DFT results

Compound	Case	Method	Remark	Result
vacuum-separated HfO2 (001) slab containing 4 cation layers and constructed from the monoclinic structure (space group P21/c)	with 2 × (O replaced by 2 F) on each face per 26 Å² cell	r2SCAN+rVV10	not checked against measurements	vertical distance from cation layer 1 to cation layer 2, counted from the surface and averaged over the upper and lower faces 2.633 Å; vertical distance from cation layer 2 to cation layer 3, counted from the surface and averaged over the upper and lower faces 2.596 Å
T-phase (P42/nmc) Hf0.5Zr0.5O2 (112) film with 8 layers of metal ions and vacuum on both sides	indexed on a 3.6 × 3.6 × 5.2 Å cell, Hf and Zr in alternate planes, 1×2 cell, bare	r2SCAN+rVV10	not checked against measurements; the film left that phase as it relaxed, and what it became depends on the search	vertical distance from cation layer 1 to cation layer 2, counted from the surface and averaged over the upper and lower faces 1.303 Å; vertical distance from cation layer 2 to cation layer 3, counted from the surface and averaged over the upper and lower faces 2.224 Å; vertical distance from cation layer 3 to cation layer 4, counted from the surface and averaged over the upper and lower faces 1.490 Å; vertical distance from cation layer 4 to cation layer 5, counted from the surface and averaged over the upper and lower faces 2.128 Å